Calculated properties

Compound  System  Method  Remark  Closest-contact distance between adsorbate C and surface H atoms not bonded to each other [angstrom]  Largest Δd(Ta-N) on adsorption [angstrom]
Ta(NMe2)5 adsorbed on GaN(0001), with OH on three in four of the top Ga atoms and H2O on the rest  coverage 0.95 per nm², intact  r2SCAN+rVV10  the slab has an unscreened polarization field; the surface is metastable, as it has a lower form  2.54  0.020